Computed values

compound & space group & system & functional & remark & result \\
\hline
FeOPdTe & P4/nmm & -1.5% uniaxial strain along [110], other dimensions held & MACE-MPA-0 (machine-learned potential) & - & E$_{strain}$ 2.836 meV/atom; σ$_{uniaxial}$ (tensile > 0) -3.514 GPa \\
Ag3PS4 & Pmn21 & -1% biaxial strain in the (100) plane & PBEsol & - & E$_{strain}$ 1.130 meV/atom; mean in-plane normal stress in the tension-positive convention -0.873 GPa \\
rutile germania & P4$_{2}$/mnm & +3.6% shear strain between [001] and [100] & MACE-MPA-0 (machine-learned potential) & - & E$_{strain}$ 5.435 meV/atom; τ 4.952 GPa \\
wurtzite cadmium sulphide & - & -2% uniaxial strain along [0001] & r2SCAN & - & E$_{strain}$ 1.947 meV/atom; σ$_{uniaxial}$ (tensile > 0) -1.216 GPa \\
HfSe$_{6}$SnZr & P312 & -1% biaxial strain in the (0001) plane & rVV10 & - & E$_{strain}$ 1.879 meV/atom; mean in-plane normal stress in the tension-positive convention -1.150 GPa \\
ordered GaSe$_{0.75}$S$_{1.25}$ & P1 & +2.4% biaxial strain in the (001) plane & LDA & - & E$_{strain}$ 4.426 meV/atom; mean in-plane normal stress in the tension-positive convention 1.367 GPa \\
BeSeTeZn & R3m & +4.5% uniaxial strain along [1-100], other dimensions held & MACE-MPA-0 (machine-learned potential) & - & E$_{strain}$ 15.59 meV/atom; σ$_{uniaxial}$ (tensile > 0) 4.592 GPa \\
B3As2Sb & I-4m2 & +2% biaxial strain in the (001) plane, other dimensions held & r2SCAN & - & E$_{strain}$ 11.14 meV/atom; mean in-plane normal stress in the tension-positive convention 5.707 GPa \\
CdPb$_{3}$S$_{2}$Se$_{2}$ & R3m & -1.5% uniaxial strain along [11-20] & PBEsol & - & E$_{strain}$ 1.015 meV/atom; σ$_{uniaxial}$ (tensile > 0) -0.858 GPa \\
In2GaAlO6 & P-6m2 & +2.4% biaxial strain in the (0001) plane, other dimensions held & r2SCAN & - & E$_{strain}$ 17.15 meV/atom; mean in-plane normal stress in the tension-positive convention 9.904 GPa \\
wurtzite magnesium telluride & - & +4.5% shear strain between [11-20] and [1-100] & r2SCAN & - & E$_{strain}$ 2.763 meV/atom; τ 0.582 GPa \\
full-Heusler Co$_{2}$MnSi & - & +0.5% biaxial strain in the (001) plane & PET-OMat-S (machine-learned potential) & - & E$_{strain}$ 0.382 meV/atom; mean in-plane normal stress in the tension-positive convention 1.166 GPa \\
moganite (SiO2) & C2/c & +1.5% biaxial strain in the (010) plane & BKS (force field) & doubtful & E$_{strain}$ 3.391 meV/atom; mean in-plane normal stress in the tension-positive convention 2.974 GPa \\
LiSi2P3 & Imm2 & +1.5% shear strain between [001] and [100] & SCAN+rVV10 & - & E$_{strain}$ 0.828 meV/atom; τ 0.702 GPa \\
ordered AlP$_{0.75}$As$_{0.25}$ & I$\bar{4}$2m & +1.2% uniaxial strain along [001] & GFN1-xTB (tight binding) & - & E$_{strain}$ 0.617 meV/atom; σ$_{uniaxial}$ (tensile > 0) 0.776 GPa \\
PtS$_{4}$Sn & P$\bar{3}$m1 & +3% uniaxial strain along [1-100] & rev-vdW-DF2 & - & E$_{strain}$ 7.357 meV/atom; σ$_{uniaxial}$ (tensile > 0) 3.848 GPa \\